Relaxed structures from a DFT study of In on Al's site near the interface of Al2O3 on As-terminated In0.5Ga0.5As(001)

They can include metastable forms and reference structures, such as a clean host or a free molecule. Learned potentials proposed many of the starting structures, and made any amorphous part.

A periodic cell (Al57As56Ga24H4In25O81), relaxed in r2SCAN:
247
Lattice="11.849 0 0 0 11.7451 0 -0.5169 -0.4714 31.2563" pbc="T T T"
As 0.94 0.729 0.246
As 4.13 4.679 0.211
As 7.951 2.005 0.323
As 8.085 7.666 0.267
As 10.659 4.827 0.412
H 5.255 5.684 0.41
As 0.675 6.497 0.505
As 3.489 9.338 0.636
As 9.569 9.64 0.653
In 11.802 2.744 1.584
In 5.802 8.684 1.574
Ga 2.658 11.444 1.616
In 5.742 2.896 1.715
Ga 8.518 11.704 1.784
Ga 2.623 5.701 1.923
Ga 9.001 5.915 1.877
In 11.678 8.596 1.903
As 4.106 1.287 3.036
As 10.094 1.36 3.129
As 7.393 4.4 3.135
As 4.191 7.175 3.2
As 7.249 10.144 3.244
As 1.419 4.104 3.318
As 1.399 10.116 3.315
As 10.135 7.263 3.534
Ga 8.706 2.818 4.594
Ga 2.861 2.722 4.696
In 5.732 5.717 4.715
Ga 2.818 8.633 4.691
In 11.613 11.618 4.691
In 5.669 11.661 4.668
In 11.732 5.642 4.802
Ga 8.665 8.743 4.792
As 7.337 1.364 6.102
As 1.439 1.298 6.152
As 4.183 4.205 6.182
As 10.034 4.226 6.179
As 1.468 7.186 6.189
As 7.299 7.23 6.189
As 4.134 10.152 6.164
As 10.056 10.182 6.22
Ga 8.693 -0.078 7.619
In 11.695 2.787 7.62
Ga 2.815 5.709 7.621
Ga 8.691 5.759 7.622
In 11.687 8.669 7.637
Ga 2.78 11.596 7.648
In 5.786 2.785 7.669
In 5.737 8.716 7.669
As 4.162 1.321 9.119
As 10.08 1.345 9.089
As 1.428 4.282 9.089
As 7.345 4.31 9.12
As 4.15 7.189 9.086
As 10.06 7.219 9.103
As 1.425 10.143 9.122
As 7.353 10.204 9.105
Ga 8.746 2.843 10.535
In -0.171 -0.111 10.575
In 5.783 -0.1 10.623
Ga 2.802 2.827 10.552
In 11.649 5.727 10.561
In 5.728 5.766 10.603
Ga 2.793 8.64 10.555
Ga 8.717 8.736 10.571
As 1.416 1.403 12.014
As 7.391 1.441 12.04
As 1.385 7.203 12.015
As 7.329 7.269 12.027
As 4.207 10.077 11.997
As 10.095 4.236 12.059
As 4.149 4.269 12.078
As 10.091 10.198 12.069
Ga 2.838 -0.131 13.321
Ga 8.684 5.751 13.411
Ga 8.784 0.027 13.51
Ga 2.7 5.715 13.488
In -0.158 8.697 13.521
In -0.148 2.815 13.609
In 5.828 2.883 13.584
In 5.795 8.712 13.615
As 4.177 1.277 14.81
As 1.453 10.3 14.836
As 4.045 7.182 14.928
As 9.995 7.186 14.878
As 7.436 10.341 14.947
As 1.411 4.289 15.12
As 7.342 4.487 15.066
As 10.144 1.389 15.173
Ga 8.849 8.849 16.327
Ga 2.823 8.854 16.274
Ga 2.825 2.607 16.4
In 5.696 -0.071 16.459
Ga 8.725 3.01 16.483
In 11.558 5.812 16.46
In -0.057 -0.174 16.64
In 5.514 5.775 16.584
As 0.791 7.981 17.5
As 6.637 8.009 17.531
As 4.621 3.571 17.705
As 2.167 0.646 17.77
As 4.72 9.613 17.836
H 8.482 0.498 17.894
As 7.348 1.514 17.855
As 10.708 9.498 17.951
As 10.054 4.581 18.254
H 1.143 7.69 18.945
Al 3.166 3.841 19.524
O 9.729 11.44 19.692
Al -0.093 3.713 19.828
O 1.518 4.56 19.752
O 6.951 5.952 19.824
Al 6.954 7.954 19.925
O 4.521 0.28 20.044
O 0.078 1.931 19.974
Al 8.71 5.85 19.98
Al 1.642 1.014 20.095
O 6.899 9.775 20.215
Al 7.515 2.068 20.271
Al 5.194 10.474 20.262
O 9.301 2.459 20.404
O 8.776 7.632 20.407
Al 10.434 1.052 20.457
Al 8.364 10.775 20.508
O 3.864 5.168 20.584
O 5.872 2.794 20.701
O 2.831 2.382 20.777
Al 5.514 5.798 20.821
O 7.553 0.471 21.044
Al 2.122 5.82 20.993
O 5.452 7.562 21.024
Al 4.594 1.593 21.133
O 1.305 -0.17 21.319
O 2.604 7.494 21.391
O 11.204 3.923 21.535
O 0.357 6.422 21.531
O 8.866 5.176 21.636
Al 9.822 8.345 21.702
Al 9.422 3.488 21.886
O -0.322 8.93 21.869
O 4.559 9.924 21.92
O 9.087 9.959 21.936
Al 4.105 8.212 22.016
O 10.594 0.703 22.213
O 7.735 2.876 22.223
Al 6.051 3.488 22.398
O 6.24 5.254 22.404
Al 1.053 7.84 22.395
Al 0.653 10.416 22.398
O 5.379 0.661 22.505
O 1.933 4.781 22.474
Al 2.593 3.186 22.559
Al 0.149 5.065 22.612
O 4.318 2.876 22.652
In 7.302 1.006 23.043
Al 7.944 6.013 22.986
O 9.258 7.344 23.074
O 1.895 9.355 23.085
Al 11.371 1.827 23.326
O 1.22 2.405 23.313
Al 9.737 10.802 23.349
Al 4.665 11.017 23.411
O 10.045 2.998 23.547
O 4.101 7.633 23.719
O 11.436 10.729 23.874
O 1.233 7.188 24.071
O 8.776 0.297 24.156
O 3.648 0.588 24.213
O 6.163 2.938 24.213
O 7.057 7.2 24.195
O 11.369 5.137 24.303
O 8.27 4.866 24.397
Al 4.477 2.159 24.482
O 6.191 10.844 24.476
Al 2.588 8.512 24.563
O 8.901 9.694 24.643
O 3.127 3.368 24.737
Al 8.693 7.95 24.688
Al 9.903 4.185 24.846
Al 5.393 7.088 24.792
O 3.835 9.962 24.757
O -0.072 1.441 25.032
Al 6.707 4.382 25.108
Al 1.484 2.456 25.214
O 5.201 5.362 25.296
Al 0.823 5.948 25.335
Al 7.811 10.997 25.347
Al -0.094 -0.25 25.436
Al 3.054 -0.276 25.692
Al 3.609 4.64 25.88
Al 5.365 9.93 25.918
O 2.516 5.942 25.952
O 9.462 7.151 25.994
O 1.395 10.766 25.956
O 0.914 3.798 26.212
O 5.29 8.122 26.229
O 7.778 0.986 26.288
O 2.413 1.334 26.282
O 4.905 2.008 26.274
O 2.228 8.456 26.308
O 9.731 3.288 26.38
O 10.358 -0.037 26.533
Al 9.454 1.505 26.688
O 6.892 3.84 26.734
O 7.058 10.075 26.667
Al 6.527 2.08 26.892
O 0.291 6.679 26.868
O 4.404 11.107 26.88
Al 10.607 7.528 27.222
O 11.17 9.214 27.317
Al 1.153 9.566 27.356
O 3.432 3.864 27.499
Al 2.135 6.996 27.468
Al 3.443 2.047 27.56
Al 1.101 3.691 27.967
Al 5.232 7.613 27.975
Al 10.625 10.762 28.055
O 3.838 6.536 28.228
Al 9.669 3.643 28.27
Al 6.752 4.738 28.278
O 6.59 6.491 28.271
Al 7.629 9.982 28.345
O 9.383 1.887 28.443
O 0.47 11.107 28.402
O 8.305 8.443 28.55
O 1.804 2.132 28.613
O 6.875 2.078 28.6
O 11.319 4.096 28.627
Al 4.733 11.207 28.648
O 8.452 4.853 28.726
O 1.65 5.317 28.717
O 1.79 8.439 28.656
O 9.024 11.077 28.742
O 10.312 6.727 28.805
O 4.728 9.138 28.765
O 4.428 1.344 28.894
Al 3.608 4.923 29.004
O 6.518 11.208 29.027
Al 8.404 6.785 29.062
O 5.38 4.12 29.195
O 2.975 11.019 29.191
Al 7.981 0.79 29.264
Al 1.543 0.449 29.367
Al -0.135 5.706 29.362
Al 3.087 9.247 29.582
Al 5.577 2.389 29.787
H 9.483 9.374 30.484

A periodic cell (Al57As56Ga24H4In25O81, charge -2), relaxed in r2SCAN:
247
Lattice="11.849 0 0 0 11.7451 0 -0.5169 -0.4714 31.2563" pbc="T T T"
As 4.137 4.722 0.23
As 0.913 0.729 0.276
As 7.953 2.071 0.288
As 8.081 7.699 0.286
As 10.664 4.865 0.438
H 5.253 5.737 0.418
As 0.683 6.529 0.527
As 3.455 9.337 0.656
As 9.57 9.674 0.656
In 11.804 2.769 1.586
In 5.789 8.716 1.57
Ga 2.647 11.457 1.627
Ga 8.51 0.008 1.75
In 5.752 2.924 1.684
Ga 2.627 5.734 1.933
Ga 8.998 5.942 1.893
In 11.679 8.625 1.907
As 4.117 1.312 3.018
As 10.085 1.389 3.12
As 7.387 4.421 3.135
As 4.197 7.2 3.209
As 7.252 10.181 3.224
As 1.428 4.125 3.317
As 1.396 10.134 3.33
As 10.138 7.293 3.54
Ga 8.702 2.839 4.588
In 5.672 -0.058 4.656
Ga 2.871 2.737 4.684
In 5.736 5.735 4.716
Ga 2.82 8.651 4.695
In 11.603 11.644 4.682
In 11.737 5.661 4.796
Ga 8.662 8.773 4.781
As 1.447 1.311 6.131
As 7.342 1.381 6.095
As 4.144 10.169 6.149
As 4.19 4.215 6.173
As 10.039 4.239 6.165
As 1.474 7.2 6.184
As 7.305 7.251 6.176
As 10.058 10.2 6.21
Ga 8.699 -0.065 7.614
In 11.705 2.797 7.603
Ga 2.824 5.719 7.613
Ga 8.699 5.774 7.607
In 11.692 8.685 7.631
Ga 2.786 11.607 7.632
In 5.793 2.8 7.666
In 5.742 8.731 7.66
As 4.171 1.322 9.095
As 10.098 1.35 9.07
As 1.44 4.286 9.064
As 7.358 4.327 9.102
As 4.164 7.196 9.069
As 10.067 7.225 9.081
As 1.436 10.156 9.104
As 7.36 10.213 9.088
Ga 2.816 2.828 10.528
Ga 8.761 2.849 10.513
In 11.658 5.727 10.538
Ga 2.808 8.649 10.539
In -0.156 -0.103 10.574
In 5.793 -0.091 10.614
In 5.743 5.78 10.601
Ga 8.721 8.736 10.557
As 1.436 1.417 11.995
As 7.41 1.449 12.006
As 4.177 4.249 12.039
As 10.11 4.235 12.03
As 1.406 7.191 11.971
As 7.347 7.274 12.022
As 4.227 10.079 11.974
As 10.094 10.193 12.034
Ga 2.87 -0.115 13.304
Ga 2.73 5.697 13.442
Ga 8.7 5.734 13.408
Ga 8.785 0.021 13.489
In -0.158 8.671 13.472
In -0.139 2.821 13.601
In 5.859 2.88 13.577
In 5.819 8.731 13.622
As 1.449 10.282 14.735
As 4.236 1.268 14.793
As 4.065 7.157 14.856
As 10.012 7.175 14.852
As 7.429 10.387 14.944
As 10.136 1.391 15.133
As 1.435 4.299 15.079
As 7.37 4.471 15.067
Ga 2.905 8.91 16.164
Ga 8.839 8.854 16.279
Ga 2.855 2.602 16.352
In -0.054 -0.195 16.548
Ga 8.731 2.979 16.527
In -0.251 5.825 16.453
In 5.689 -0.043 16.577
In 5.54 5.802 16.566
As 0.836 8.022 17.414
As 6.626 8.067 17.481
As 2.185 0.595 17.613
As 4.638 3.598 17.654
As 4.653 9.616 17.781
H 8.551 0.477 17.937
As 10.713 9.495 17.877
As 7.416 1.492 17.97
As 10.118 4.54 18.224
H 1.18 7.742 18.864
Al 3.198 3.807 19.51
O 6.981 5.903 19.64
O 4.725 0.294 19.733
O 1.555 4.549 19.745
Al -0.022 3.658 19.818
O 9.745 11.34 19.835
O 0.155 1.881 19.855
Al 8.718 5.846 19.863
Al 6.92 8.046 19.887
Al 1.729 0.951 19.951
O 6.883 9.833 20.318
O 8.731 7.62 20.362
Al 10.583 0.952 20.458
Al 7.579 2.034 20.485
O 2.924 2.284 20.51
O 9.415 2.315 20.491
O 3.899 5.159 20.544
O 5.907 2.778 20.705
Al 5.575 5.762 20.66
Al 8.361 10.799 20.695
Al 5.383 10.819 20.764
O 5.466 7.514 20.935
Al 4.577 1.567 20.951
Al 2.16 5.805 20.979
O 1.392 11.416 21.07
O 7.561 0.463 21.299
O 2.592 7.49 21.371
O 11.31 3.845 21.539
O 9.021 5.153 21.498
O 0.378 6.393 21.523
Al 9.737 8.277 21.694
O 11.422 8.9 21.776
Al 9.504 3.445 21.869
Al 4.132 8.107 21.976
O 4.532 9.78 22.008
O 5.155 0.3 22.131
O 9.008 9.848 22.06
O 11.053 0.542 22.151
O 7.785 2.971 22.192
O 6.349 5.303 22.213
Al 1.008 7.907 22.308
Al 0.447 10.541 22.263
Al 6.067 3.529 22.403
O 2.023 4.824 22.505
O 4.344 2.736 22.591
Al 0.225 5.028 22.599
Al 8.012 5.815 22.831
Al 2.743 3.319 22.939
O 1.729 9.458 23.031
O 9.034 7.301 23.079
Al -0.351 1.789 23.278
In 7.089 1.127 23.377
O 1.291 2.464 23.362
Al 4.585 10.963 23.433
O 10.129 2.896 23.516
Al 9.561 10.435 23.606
O 4.026 7.633 23.729
O 11.279 10.502 23.948
O 1.154 7.278 24.02
O 8.75 0.089 24.193
O 5.929 3.633 24.201
O 3.793 0.633 24.294
O 8.408 4.834 24.309
O 11.415 5.11 24.286
Al 4.74 2.198 24.487
O 6.92 6.794 24.542
Al 2.447 8.622 24.503
O 6.092 10.596 24.481
O 3.174 3.373 24.742
Al 9.958 4.103 24.808
Al 8.537 7.697 24.793
O 8.683 9.445 24.819
O 3.69 9.987 24.789
O 0.008 1.303 24.948
Al 5.184 7.112 24.932
Al 6.722 4.87 25.141
Al 1.48 2.374 25.258
Al 0.741 6.106 25.286
Al -0.149 -0.353 25.397
Al 7.675 10.936 25.363
Al 3.041 -0.24 25.699
O 5.034 5.518 25.657
Al 3.538 4.631 25.949
O 2.37 5.882 25.964
Al 5.27 9.938 25.966
O 1.369 10.775 25.983
O 9.424 7.002 26.079
O 2.442 1.327 26.334
O 4.951 2.139 26.329
O 0.858 3.624 26.284
O 5.176 8.186 26.315
O 2.131 8.423 26.271
O 7.797 0.982 26.353
O 9.756 3.252 26.366
O 10.404 -0.025 26.579
Al 9.469 1.479 26.699
O 6.982 4.01 26.674
Al 6.617 2.236 26.794
O 6.945 10.127 26.759
O 0.222 6.697 26.88
O 4.347 11.128 26.929
Al 10.549 7.533 27.274
O 11.129 9.216 27.325
Al 1.122 9.56 27.348
Al 2.074 6.987 27.462
Al 3.474 2.051 27.582
O 3.326 3.856 27.564
Al 1.091 3.646 28.007
Al 5.18 7.626 28.029
Al 10.619 10.768 28.083
Al 9.651 3.662 28.232
Al 6.745 4.788 28.26
O 6.573 6.545 28.328
O 3.779 6.553 28.256
Al 7.61 10.009 28.384
O 9.387 1.907 28.454
O 6.89 2.177 28.537
O 0.467 11.063 28.466
O 1.788 8.458 28.647
O 8.334 8.473 28.551
O 1.799 2.1 28.682
O 11.293 4.09 28.657
O 8.446 4.883 28.748
O 1.602 5.323 28.75
Al 4.731 11.241 28.685
O 4.72 9.154 28.838
O 9.013 11.101 28.76
O 4.441 1.366 28.931
O 10.303 6.748 28.872
Al 3.565 4.943 29.024
Al 8.392 6.811 29.086
O 6.515 11.253 29.088
Al 7.965 0.845 29.201
O 5.357 4.164 29.17
O 2.985 11.044 29.266
Al 1.534 0.436 29.396
Al -0.16 5.691 29.386
Al 3.065 9.267 29.6
Al 5.607 2.438 29.735
H 9.489 9.382 30.486

A periodic cell (Al57As56Ga24H4In25O81, charge -1, net moment 1 μB), relaxed in r2SCAN:
247
Lattice="11.849 0 0 0 11.7451 0 -0.5169 -0.4714 31.2563" pbc="T T T"
As 4.145 4.725 0.234
As 0.931 0.742 0.275
As 7.943 2.058 0.281
As 8.09 7.705 0.291
As 10.693 4.894 0.439
H 5.261 5.746 0.395
As 0.713 6.554 0.518
As 3.468 9.354 0.663
As 9.577 9.682 0.661
In -0.026 2.787 1.578
In 5.804 8.729 1.57
Ga 2.666 11.479 1.628
In 5.763 2.949 1.685
Ga 8.515 0.02 1.753
Ga 2.645 5.753 1.935
Ga 9.018 5.965 1.899
In 11.699 8.647 1.901
As 4.13 1.34 3.033
As 10.095 1.412 3.12
As 7.404 4.441 3.143
As 4.209 7.224 3.221
As 7.26 10.198 3.236
As 1.438 4.149 3.323
As 1.41 10.16 3.337
As 10.158 7.321 3.546
Ga 8.718 2.864 4.594
In 11.615 -0.07 4.683
In 5.686 -0.034 4.662
Ga 2.882 2.769 4.691
In 5.753 5.762 4.721
Ga 2.833 8.679 4.704
In 11.752 5.688 4.8
Ga 8.677 8.801 4.786
As 1.45 1.351 6.147
As 7.353 1.408 6.112
As 4.198 4.253 6.19
As 10.052 4.273 6.182
As 1.484 7.229 6.201
As 7.319 7.282 6.191
As 4.155 10.203 6.17
As 10.068 10.236 6.224
Ga 2.793 -0.093 7.637
Ga 8.709 -0.03 7.629
In 11.715 2.837 7.623
Ga 2.835 5.756 7.63
Ga 8.713 5.81 7.618
In 11.701 8.719 7.633
In 5.803 2.834 7.669
In 5.757 8.765 7.671
As 4.174 1.37 9.117
As 10.1 1.395 9.099
As 1.448 4.33 9.101
As 7.365 4.362 9.116
As 4.173 7.238 9.097
As 10.078 7.268 9.105
As 1.441 10.2 9.113
As 7.372 10.247 9.119
Ga 8.759 2.896 10.534
Ga 2.813 8.708 10.543
In -0.151 -0.067 10.58
In 5.789 -0.053 10.619
Ga 2.829 2.878 10.558
In 5.757 5.812 10.61
In 11.667 5.78 10.565
Ga 8.736 8.773 10.583
As 1.444 1.447 12.018
As 7.387 1.497 12.03
As 1.404 7.281 12
As 7.352 7.308 12.049
As 4.228 10.123 12.008
As 4.185 4.311 12.086
As 10.104 4.291 12.058
As 10.113 10.237 12.074
Ga 2.869 -0.075 13.331
Ga 2.748 5.812 13.445
Ga 8.701 5.785 13.448
Ga 8.771 0.065 13.478
In -0.146 8.733 13.544
In -0.138 2.859 13.589
In 5.86 2.933 13.622
In 5.812 8.75 13.633
As 4.222 1.293 14.848
As 1.513 10.321 14.842
As 10.014 7.222 14.912
As 7.45 10.389 14.948
As 1.414 4.416 15.018
As 4.09 7.208 14.951
As 10.097 1.449 15.108
As 7.381 4.512 15.123
Ga 2.885 2.841 16.234
Ga 2.905 8.899 16.303
Ga 8.85 8.896 16.346
In -0.197 -0.21 16.473
In 5.785 -0.017 16.536
In -0.26 5.846 16.5
Ga 8.764 3.038 16.582
In 5.561 5.806 16.651
As 0.833 8.031 17.495
As 1.767 1.122 17.574
As 6.627 8.092 17.578
As 4.648 3.575 17.688
As 4.719 9.695 17.892
H 8.583 0.48 17.954
As 7.453 1.498 17.994
As 10.727 9.541 17.965
As 10.168 4.504 18.245
H 1.161 7.766 18.948
Al 3.211 3.816 19.555
O 6.969 5.632 19.562
O 1.572 4.547 19.709
Al 0.055 3.547 19.823
Al 8.669 5.804 19.849
O 9.733 11.299 19.83
O 0.286 1.775 19.877
O 3.918 0.259 19.996
Al 2.05 0.767 20.038
Al 6.892 8.196 19.965
O 6.777 9.96 20.334
Al 10.665 0.879 20.438
O 8.622 7.598 20.38
Al 7.65 2.053 20.503
O 9.513 2.288 20.452
O 3.924 5.165 20.548
Al 5.618 5.726 20.636
Al 5.044 10.714 20.633
O 2.88 2.417 20.738
O 5.905 2.659 20.709
Al 8.333 10.829 20.732
O 5.509 7.489 20.939
Al 2.147 5.786 20.977
O 1.36 11.259 21.011
Al 4.539 1.566 21.111
O 7.717 0.537 21.369
O 2.585 7.46 21.362
O 11.369 3.802 21.52
O 9.097 5.164 21.474
O 0.384 6.354 21.515
Al 9.686 8.236 21.708
Al 9.576 3.435 21.82
O 11.375 8.839 21.787
O 5.263 0.176 22.007
Al 4.125 8.02 21.993
O 4.402 9.717 21.983
O 11.087 0.456 22.143
O 7.839 3.036 22.11
O 8.96 9.811 22.061
O 6.373 5.277 22.201
Al 0.984 7.864 22.321
Al 0.409 10.487 22.265
Al 6.121 3.493 22.406
O 2.039 4.769 22.474
O 4.402 2.663 22.63
Al 0.251 4.991 22.597
Al 2.725 3.2 22.747
Al 8.047 5.75 22.814
O 1.684 9.406 23.049
O 9.007 7.264 23.086
Al -0.348 1.723 23.264
O 1.3 2.378 23.312
In 7.13 1.093 23.369
Al 4.635 10.905 23.393
O 10.142 2.847 23.476
Al 9.549 10.377 23.616
O 4.034 7.571 23.732
O 1.159 7.206 24.016
O 11.263 10.454 23.959
O 8.762 0.04 24.21
O 3.843 0.581 24.229
O 5.968 3.596 24.196
O 8.426 4.792 24.298
O 11.42 5.055 24.27
Al 4.728 2.188 24.477
Al 2.437 8.578 24.5
O 6.107 10.547 24.462
O 6.915 6.741 24.587
O 3.167 3.329 24.676
Al 9.969 4.043 24.785
Al 8.524 7.642 24.812
O 8.672 9.392 24.826
O 3.701 9.941 24.757
O 0.014 1.274 24.939
Al 5.175 7.051 24.954
Al 6.736 4.842 25.146
Al 1.506 2.358 25.201
Al 0.752 6.029 25.291
Al -0.144 -0.382 25.394
Al 7.677 10.89 25.37
Al 3.055 -0.279 25.651
O 5.03 5.453 25.657
Al 3.522 4.573 25.908
O 2.39 5.856 25.958
Al 5.266 9.892 25.951
O 1.379 10.747 25.973
O 9.43 6.954 26.086
O 0.88 3.613 26.236
O 7.788 0.945 26.343
O 2.466 1.298 26.268
O 4.96 2.104 26.302
O 9.761 3.201 26.345
O 5.161 8.144 26.319
O 2.129 8.394 26.264
O 10.406 -0.062 26.575
Al 9.464 1.435 26.692
O 6.996 3.977 26.676
Al 6.619 2.208 26.79
O 6.933 10.084 26.756
O 0.235 6.647 26.879
O 4.347 11.094 26.901
Al 10.566 7.488 27.267
O 11.134 9.175 27.314
Al 1.126 9.532 27.341
Al 2.084 6.96 27.45
O 3.321 3.812 27.537
Al 3.468 2.008 27.551
Al 1.092 3.61 27.969
Al 5.178 7.592 28.035
Al 10.613 10.724 28.074
Al 9.646 3.628 28.21
Al 6.743 4.754 28.262
O 3.775 6.522 28.26
O 6.572 6.511 28.335
O 9.377 1.875 28.443
Al 7.602 9.975 28.382
O 6.883 2.143 28.532
O 0.458 11.023 28.464
O 1.79 2.05 28.629
O 11.292 4.051 28.627
O 1.792 8.426 28.64
O 8.33 8.442 28.555
O 8.446 4.848 28.749
O 1.605 5.264 28.748
O 9.007 11.069 28.749
Al 4.727 11.205 28.663
O 4.719 9.127 28.835
O 4.433 1.33 28.905
O 10.308 6.712 28.868
Al 3.555 4.901 29.001
Al 8.398 6.778 29.079
O 6.51 11.226 29.079
Al 7.959 0.813 29.192
O 5.344 4.125 29.157
O 2.979 11.012 29.243
Al 1.531 0.403 29.374
Al -0.159 5.644 29.38
Al 3.063 9.239 29.594
Al 5.594 2.399 29.719
H 9.483 9.394 30.487

A periodic cell (Al57As56Ga24H4In25O81), relaxed in HSE06:
247
Lattice="11.849 0 0 0 11.7451 0 -0.5169 -0.4714 31.2563" pbc="T T T"
As 0.872 0.665 0.23
As 8.052 2.081 0.206
As 4.173 4.724 0.24
As 8.121 7.815 0.283
H 5.261 5.769 0.429
As 10.626 4.816 0.474
As 0.651 6.486 0.581
As 3.401 9.292 0.664
As 9.622 9.739 0.652
In 11.808 2.717 1.571
In 5.75 8.759 1.575
Ga 2.624 11.446 1.611
Ga 8.536 0.036 1.741
In 5.764 2.913 1.654
Ga 2.633 5.709 1.932
Ga 8.983 5.956 1.883
In 11.693 8.624 1.905
As 4.112 1.3 2.979
As 10.09 1.386 3.13
As 7.376 4.411 3.107
As 4.189 7.193 3.198
As 7.251 10.196 3.19
As 1.412 4.097 3.294
As 1.386 10.132 3.331
As 10.126 7.305 3.519
Ga 8.689 2.837 4.577
In 5.645 11.669 4.624
Ga 2.851 2.71 4.663
In 5.709 5.706 4.691
Ga 2.803 8.634 4.688
In 11.579 11.617 4.684
In 11.711 5.641 4.754
Ga 8.631 8.763 4.765
As 1.418 1.292 6.12
As 7.307 1.365 6.063
As 10.022 4.238 6.147
As 7.269 7.229 6.149
As 4.128 10.158 6.133
As 4.163 4.195 6.152
As 1.434 7.177 6.156
As 10.025 10.181 6.201
Ga 8.651 -0.083 7.588
In 5.755 2.769 7.633
In 11.67 2.78 7.578
Ga 2.78 5.694 7.584
Ga 8.664 5.757 7.584
In 5.706 8.702 7.632
In 11.651 8.653 7.601
Ga 2.754 11.585 7.613
As 10.05 1.339 9.039
As 1.393 4.267 9.049
As 4.118 7.175 9.041
As 4.135 1.304 9.08
As 7.314 4.295 9.069
As 10.031 7.204 9.066
As 1.39 10.124 9.074
As 7.314 10.184 9.067
In 11.638 -0.129 10.511
Ga 2.766 2.804 10.506
Ga 8.707 2.823 10.488
In 5.684 5.733 10.543
In 11.609 5.702 10.516
Ga 2.749 8.615 10.51
Ga 8.672 8.706 10.529
In 5.739 -0.13 10.58
As 4.161 10.052 11.949
As 1.36 1.385 11.954
As 7.342 1.417 11.984
As 4.118 4.238 12.024
As 10.063 4.206 12.011
As 1.347 7.163 11.968
As 7.279 7.219 11.971
As 10.059 10.171 11.995
Ga 2.772 -0.152 13.256
Ga 8.74 -0.015 13.427
Ga 2.661 5.664 13.442
Ga 8.63 5.694 13.362
In -0.21 8.659 13.444
In 5.778 2.846 13.533
In 5.72 8.635 13.542
In -0.183 2.797 13.565
As 4.115 1.248 14.749
As 9.942 7.156 14.792
As 1.4 10.247 14.753
As 7.378 10.269 14.814
As 3.979 7.131 14.885
As 7.302 4.414 15.033
As 10.105 1.339 15.088
As 1.383 4.243 15.095
Ga 8.748 8.788 16.23
Ga 2.823 8.88 16.225
In 5.598 -0.223 16.294
Ga 2.776 2.511 16.396
Ga 8.699 2.915 16.441
In 11.528 5.823 16.365
In -0.114 -0.232 16.528
In 5.484 5.74 16.518
As 0.693 8.017 17.436
As 6.544 8.011 17.442
As 2.099 0.514 17.73
As 7.289 1.302 17.707
As 4.565 3.548 17.693
H 8.418 0.271 17.766
As 10.581 9.494 17.826
As 4.637 9.617 17.808
As 10.023 4.527 18.099
H 0.989 7.694 18.887
Al 3.046 3.989 19.423
Al 8.585 5.737 19.686
O 6.828 5.95 19.686
Al -0.144 3.913 19.839
O 1.464 4.74 19.792
Al 6.897 7.893 19.838
O -0.004 2.139 19.851
Al 1.49 1.162 19.961
Al 7.417 1.693 20.106
O 9.119 2.187 20.206
O 8.768 7.467 20.246
O 6.973 9.651 20.198
O 9.847 11.313 20.203
O 4.535 0.316 20.411
O 2.763 2.463 20.47
O 3.869 5.227 20.49
Al 10.619 1.031 20.603
Al 8.388 10.627 20.709
Al 5.691 10.842 20.711
O 6.048 2.685 20.773
Al 5.503 5.792 20.812
Al 4.422 1.922 20.872
O 7.2 0.17 21.026
Al 2.222 5.919 21.067
O 5.477 7.549 21.077
O 0.631 0.064 21.163
O 8.762 4.848 21.2
O 2.648 7.636 21.377
O 11.08 4.076 21.532
Al 9.461 3.213 21.588
Al 9.741 8.066 21.603
O 0.486 6.354 21.689
O 11.406 8.816 21.836
Al 4.178 8.344 22.02
O 8.954 9.604 22.06
O 4.802 10.045 22.089
Al 0.441 10.428 22.227
O 10.366 1.651 22.299
O 6.31 5.126 22.297
Al 1.068 7.899 22.356
O 7.957 2.89 22.535
Al 6.179 3.324 22.465
O 4.301 2.724 22.562
O 2.294 5.034 22.618
Al 8.074 5.496 22.65
Al 0.375 4.87 22.707
O 9.053 6.987 22.906
O 1.806 9.551 22.923
Al 2.709 3.419 23.011
O 0.959 3.124 23.145
O 5.961 0.812 23.628
Al 11.422 2.149 23.581
Al 9.636 10.108 23.572
Al 4.86 11.028 23.63
O 4.023 7.766 23.721
O 11.254 10.729 23.717
In 7.946 1.461 23.947
O 1.153 7.511 24.102
O 3.652 0.561 24.26
O 6.109 3.307 24.281
O 8.424 4.909 24.327
O 8.637 11.336 24.282
O -0.357 5.23 24.37
Al 4.787 1.956 24.486
Al 2.485 8.725 24.545
O 6.113 10.018 24.469
O 0.667 1.171 24.561
O 10.218 2.735 24.732
O 6.874 6.744 24.669
Al 8.635 7.18 24.675
O 8.919 8.94 24.733
O 3.077 3.214 24.79
Al 5.139 7.109 24.898
O 3.758 9.989 24.851
Al 6.628 4.87 25.065
Al 7.685 10.143 25.144
Al 0.007 -0.274 25.231
Al 9.994 4.632 25.286
O 4.871 5.412 25.29
Al 0.716 6.332 25.323
Al 1.658 2.261 25.542
Al 3.088 -0.324 25.752
O 1.404 10.641 25.847
Al 3.468 4.588 25.927
O 8.05 1.708 25.99
O 2.251 5.783 26.002
O 9.67 6.585 25.955
Al 5.262 9.77 26.052
O 5.044 2.032 26.305
O 2.244 8.375 26.308
O 10.664 0.348 26.395
O 5.13 8.045 26.383
Al 9.768 2.043 26.496
O 0.765 3.295 26.54
O 2.567 1.166 26.55
O 6.823 4.257 26.717
O 7.049 9.954 26.723
Al 6.675 2.469 26.756
O 9.761 3.855 26.835
O 0.227 6.851 26.949
O 4.461 11.052 26.949
O 11.107 9.314 27.161
Al 10.431 7.591 27.342
Al 1.118 9.492 27.303
O 3.449 3.804 27.532
Al 2.082 6.948 27.515
Al 3.621 2.002 27.693
Al 10.755 10.982 27.831
Al 5.15 7.601 28.115
Al 1.08 3.532 28.22
O 8.686 8.336 28.237
O 3.798 6.479 28.265
Al 7.838 9.91 28.295
O 0.587 11.083 28.345
O 9.526 1.942 28.393
O 7.01 2.112 28.426
Al 6.744 4.912 28.36
O 6.589 6.655 28.474
O 9.148 11.105 28.531
Al 9.687 3.737 28.617
O 1.654 5.276 28.75
O 1.789 8.451 28.657
Al 4.862 11.155 28.715
O 1.978 2.092 28.839
O 10.375 6.665 28.91
O 4.721 9.135 28.877
O 4.618 1.284 28.972
O -0.456 4.019 28.989
Al 3.605 4.865 29.033
O 8.381 4.931 28.987
O 6.687 11.105 29.017
Al 8.145 0.835 29.071
O 5.426 4.094 29.204
Al 8.494 6.81 29.207
O 3.078 11.041 29.293
Al 1.621 0.393 29.414
Al -0.053 5.701 29.454
Al 3.053 9.276 29.621
Al 5.805 2.369 29.713
H 9.534 9.488 30.478
